Simulation summary

Task: estimate the r²SCAN-D4//ωB97X-D3(BJ) result for the gas-phase ion-pair formation e⁻ + Mo(O)MeCl → Mo(O)Me⁺ + Cl⁻ + e⁻ (remark: not checked against measurements).
Answer: thermochemical threshold Eth(0 K) 8.71 eV

Task: estimate the PBEsol on HSE06 geometries result for the O-N pair (Oᵢ–N(C)) in 4H-SiC (4H polytype, charge 0, spin 1/2, on the quasi-cubic site of C, about Cs symmetry, nucleus: Si with 4 C at 1.88 to 1.89 Å, 2.71 Å from the atom with the most spin, mean of 2 alike) (remark: this charge is never the stable one; the isotropic part lacks core polarization).
Answer: isotropic part of the ²⁹Si hyperfine tensor -21.2 MHz and b(²⁹Si) (A∥ = a + 2b) -0.90 MHz

Q: What does r²SCAN-D4//ωB97X-D3(BJ) give for the gas-phase protolysis Pt(MeCp)(CH3)3 + HCOOH → Pt(HCOO)(MeCp)(CH3)2 + CH4 (remark: the same calculation in ωB97M-V missed its lab check on activation energies)?
A: The 298 K enthalpy of the transition structure for elementary step 2 of 2 on the singlet PES relative to infinitely separated reactants is 124.8 kJ/mol.

Task: estimate the r²SCAN result for an In atom (bonded to 6 O; 3.24 Å from the defect) at interstitial H (charge -1; as a hydroxyl; nearest metals In at 2.6 Å, In at 2.7 Å, In at 3.0 Å, In at 3.2 Å and In at 3.2 Å) in In₂O₃ (amorphous) (remark: not checked against measurements; a learned potential made the glass; it may ionize in a larger cell; metals trap two of the electrons, and in HSE06 such forms are almost never as stable as charge +1; includes a lasting rearrangement of the glass; without the cell's charged background, about 0.2 eV higher per unit of positive charge; with the core hole its sign may differ).
Answer: In 1s XPS binding energy shift (initial-state approximation) referenced to the mean of all In sites in the defect-free film -0.10 eV and initial-state indium 1s core-electron binding energy minus that of the same atom without the defect 0.05 eV

Task: estimate the transition-state theory on rev-vdW-DF2//r²SCAN+rVV10 result for MoO2Cl2 adsorbed on a full inhibitor layer of butylamine (bound by BuNH2 → C4H10N* + ½ H2; 5.6 per nm²) on clean TiN (100) facet (1.78 nm² cell) (remark: not checked against measurements; it binds more strongly between the inhibitors; with estimated vibrations).
Answer: log10 of the rate constant for non-dissociative desorption in s⁻¹ at 250 °C 12.5

Q: What does ωB97X-D3(BJ) give for gaseous As2H4⁺ (doublet, cation of: diarsane)?
A: The Hirshfeld group charge of each AsH₂ is 0.50 e and the Hirshfeld spin population ρs of each AsH₂ group is 0.50.

Task: estimate the r²SCAN-D4/SMD//B3LYP-D4 result for the aqueous cleavage of the Si-N bond of Si(NH2)3-NH2 (a cluster model of silicon nitride) by HF with H3PO4 (3 further explicit waters, etchant at 1 mol/L, its parts already together, associative path) (remark: this method missed its lab check; the change with temperature is unreliable; ωB97M-V's Si-N barriers are far below those from measured etch rates).
Answer: log10 of the Eyring rate constant per bond (s⁻¹) at 80 °C and 1 M preassociated etchant -3.2 and log10 of the Eyring rate constant per bond (s⁻¹) at 160 °C and 1 M preassociated etchant 0.0

Q: What does optB88-vdW//rev-vdW-DF2 give for *CNH₂ → *CNH + *H on the Al/Sc-terminated Al₃Sc(111) facet (remark: the same calculation in rev-vdW-DF2 missed its lab check)?
A: The activation barrier relative to the adsorbed reactant is 1.16 eV.